Computed values

Q: What does r2SCAN+rVV10 give for La3Sb5Ti (P63/mcm, hexagonal)?
A: The vibrational free energy (50 K) is 21 meV/atom, the vibrational free energy (100 K) is 15 meV/atom, the vibrational free energy (200 K) is -12 meV/atom, the vibrational free energy (298 K) is -50 meV/atom, the vibrational free energy (600 K) is -210 meV/atom and the vibrational free energy (1000 K) is -483 meV/atom.